YBi₂TaO₇ in Imma; r2SCANh; net spin moment: 0.0 μB per atom
Ba₈Sr₈Ti₁₅SnO₄₈ in Imm2; r2SCANh; formation energy: -3.4 eV/atom
AgCd₂InS₄ in Pmn2₁; r2SCAN+rVV10; mean atomic volume: 25 Å3/atom
HfTaB₄ (0001) in P6/mmm, slab: large; the study of adsorption in BEEF-vdW (on RPBE's structures); σ_BEEF-vdW(ΔE_ads(H)): 0.09 eV
Al₂Te₄O₁₁ (102̄) in P2₁/c; band alignment in G0W0 (on r2SCAN's bands); G0W0 ionization potential: 6.93 eV; G0W0 electron affinity of the most stable surface: 2.16 eV
Sc₃SiTe₂ in R3̄m; r2SCAN meta-GGA; mass per unit volume: 4.82 g/cc; decomposition energy (negative if stable): 10 meV/atom; cohesive energy Ec: 4.74 eV/atom; density of states at the Fermi energy: 0.52 per eV per atom
Ag2HgGeTe4 in I-4; r2SCANh; mean atomic volume: 32 Å3/atom
CaCo₂O₄ (001) in I4₁/a, on: anion; r2SCAN+U; anion-site hydrogen adsorption energy ΔE_ads: -1.75 eV
CdAs in Pbca; r2SCAN meta-GGA; net spin moment: 0.0 μB per atom
Na₂HgSiTe₄ (121̄) in C2; r2SCAN+rVV10; surface energy: 0.3 J/m^2
SrTi₅O₁₁ in P2₁/c; evGW0; calculated band-gap energy: 4.9 eV
SrYO in C2/m; r2SCAN+rVV10; elongation ratio of the Wulff shape: 1.01; flatness of the crystal's equilibrium form: 1.355; surface area fraction of the dominant form on the equilibrium crystal shape: 24 %; Wulff-shape surface energy Σγ_hkl A_hkl/ΣA_hkl: 0.64 J/m^2; formation energy of a 5-nanometer particle: -1.933 eV/atom; sphericity of the Wulff shape: 0.92